crystal	symmetry	method	result
HfIrPdZn	F-43m	r²SCAN	atomic volume 15.8 Å³/atom
AuGa3Nb2	P63/mmc	r²SCAN	intensity reflection coefficient at 450 nm 49 %; intensity reflection coefficient at 550 nm 53 %; intensity reflection coefficient at 633 nm 53 %; intensity reflection coefficient at 650 nm 51 %
BaGa2S2Te2	Cccm	r2SCAN+rVV10 shifted to the HSE06 gap	refractive index along the a axis at 589 nm 2.78; n (E ∥ b, λ = 589 nm) 2.34; index of refraction for c-polarized light (589 nm) 2.84
SiTi2	P-62m	r²SCAN	atomic volume 15.7 Å³/atom